Simulation summary

Pd₁₃Sn₂(001) surface (space group P1̄), d_slab = 15.4 Å by r²SCAN => calculated energy gap 0.00 eV
Hf2Co4Ga3 (space group C2/m) by r²SCAN => calculated energy gap 0.00 eV
Zr₂AsN, (110) slab, approximately 8 Å thick, {100} in cubic notation by rev-vdW-DF2 => work function φ 3.76 eV
TiTaNbRh (space group P4mm) by GGA-PBEsol => bulk modulus B_0 198 GPa
LuScZrO5 (space group Cmc21), neutral Lu vacancy, 32-atom cell by BEEF-vdW => net μ_spin per cell 3 μB, max. atomic spin moment m_s 0.596 μB
Cu3PSe4 (space group P-43m), neutral Se vacancy, 32-atom cell, from the pure elements by DFT-LDA (remark: doubtful: it includes the strain energy of another functional's geometry) => E_form 1.47 eV
Cs2TiBr5I (space group I4mm), (100) surface, 11.5 Å film by DFT-LDA => EA 5.07 eV
Ag₄Cu(100) surface (space group P4/nmm), d_slab = 5.7 Å by HSE (remark: doubtful: it includes the strain energy of another functional's geometry) => surface energy per unit area 0.94 J/m^2
strontium dialuminate (space group C2/c), Cd substitutional on Al (site 1 of 2), 1/16 substitution by r²SCAN => calculated width of the largest electronic gap close to E_F 3.476 eV, calculated energy of the lowest unoccupied state relative to the highest occupied state 0.697 eV; vs experiment: SrAl4O7 (C2/c): optical gap = 5.11 eV (powder, doped with 15% Dy3+, combustion synthesis, UV absorption)
wolframite indium tantalate (space group P2/c), Y substitutional on Ta, 1/4 substitution by HSE => calculated width of the largest electronic gap close to E_F 3.301 eV, calculated energy of the lowest unoccupied state relative to the highest occupied state 1.583 eV, net μ_spin per cell 2 μB, max. atomic spin moment m_s 0.738 μB
titanium digermanide (space group P2₁/m) by PBEsol+DMFT => largest lasting magnetic moment of any d shell in the paramagnetic regime 0.073 μB, maximum instantaneous local moment of a d shell 1.631 μB, quasiparticle mass enhancement factor m*/m_b 1.125
Pt₅Ni₃Si₈ (space group Pm), neutral Si vacancy (site 6 of 8), 32-atom supercell, elemental reference states by HSE (remark: doubtful: it includes the strain energy of another functional's geometry) => E_form 1.08 eV
Cu₂RhI₆ (space group R3̄) by rVV10 => electronic DOS in a window of about ±0.4 eV centered on the Fermi energy 0.850 states/eV per atom
RuPt₄Pd₃ (space group I4/mmm) by MACE-MPA-0 (machine-learned potential) => volume per atom 15.2 Å³ per atom
Mg3Y3IrAgCu (space group P3) by r2SCAN+SOC => electronic DOS in a window of about ±0.4 eV centered on the Fermi energy 0.708 states/eV per atom
Rb₂HgC₄N₄ (space group I4₁/amd), neutral C antisite on the N site, simulation box of 44 atoms by DD-r2SCANH => calculated energy of the lowest unoccupied state relative to the highest occupied state 5.612 eV, net μ_spin per cell 1 μB, max. atomic spin moment m_s 0.177 μB
V₃PtN (space group C2/m) by r²SCAN => electronic DOS in a window of about ±0.2 eV centered on the Fermi energy 0.805 states/eV per atom
Ca₂YGa₆, (101̄0) slab, thickness ≈ 13 Å, indexed as {11-20} in the underlying hexagonal cell by r²SCAN => calculated energy gap 0.00 eV
PdCu₂(001) surface (space group I4/mmm), d_slab = 17.8 Å by PET-OMAD-S (machine-learned potential) => surface energy per unit area 1.93 J/m^2
ZrIr₂Cu (space group P4/mmm), Au substitutional on Ir, 12.5% Au-doped by r²SCAN => electronic DOS in a window of about ±0.4 eV centered on the Fermi energy 0.475 states/eV per atom
WN2 (space group P6422), (11-20) surface, 6.8 Å film by r2SCAN+D3(BJ) => surface energy per unit area 2.81 J/m^2
Ti₂Ge(001) surface (space group I4/mmm), d_slab = 7.1 Å by DFT-LDA => work function φ 3.82 eV
CaMgAgGa(110) surface (space group F4̄3m), d_slab = 9.8 Å by DFT-LDA (remark: doubtful: it includes the strain energy of another functional's geometry) => surface energy per unit area 0.88 J/m^2
Sn₂Ge₂S₃Se₅ (space group Pm), isolated sheet, 2-layer stack by r2SCAN+D3(BJ) => cleavage energy 0.32 J/m^2